Calculated properties

At the rev-vdW-DF2 level, the band of the antisymmetric deformation of SiH3 bonded to Ge (2 modes per cell) at the reacting site after the step SiH3CH3(g) → SiH3* + CH3* (at neighbouring atoms of two dimers in one row (bare Ge and bare Ge)) on otherwise H-covered Si(001)-2×1 (2.4 nm² cell) (remark: the product may have lower forms) shows an intensity-weighted mean harmonic frequency of 908 cm⁻¹.